{"formula": "a-InGaZnO4 at a low density of 5.53 g/cm³", "case": "24 Zn atoms, undefected host, quenched structure no. 8", "xc": "r²SCAN with semicore states", "remark": "such values missed their lab check; a learned potential made the glass", "mean abs(C_Q) of Zn-67 over all sites [MHz]": 24.2, "average magnitude of C_Q(⁶⁷Zn) for the 20 Zn atoms bonded to 4 O [MHz]": 24.3, "average magnitude of C_Q(⁶⁷Zn) for the 3 Zn atoms bonded to 5 O [MHz]": 15.4}